When ZrFe4Au (space group No. 216) is calculated with EAM (force field), the bulk modulus B is 208 GPa.
When IrPtGeSi (space group No. 26) is calculated with LDA, the DOS near EF (about ±0.2 eV) is 0.147 states/eV per atom.
When Pb3MgS2Se2 (space group No. 166) (lattice fixed to that of Pb3CdS2Se2) is calculated with HSE06, the calculated minimum direct band gap is 1.095 eV.
When ErAuCu4 (space group No. 216) ((001) in-plane biaxial strain of -1.2%) is calculated with rMS-RPBEl (remark: doubtful: the run may have ended in a false, metastable or unconverged electronic or spin state), the magnetic moment per atom is 0.45 μB per atom.
We ran vdW-DF-cx on Rb2ZnF6 (space group No. 225) (lattice fixed to that of Rb2HgF6) (remark: without LO-TO splitting) and found that its top zone-centre optical mode is 430 cm⁻¹.
We ran GGA-PBEsol on Hf2ZnGa3 (space group No. 166) and found that its bulk modulus B is 130 GPa.
When Hf2PtS2Se4 (space group No. 156) is calculated with r²SCAN+rVV10 (remark: without LO-TO splitting), the top zone-centre optical mode is 321 cm⁻¹.
We ran rVV10 on TiSn2Se6 (space group No. 12) and found that its atomic volume is 25.7 A^3/atom.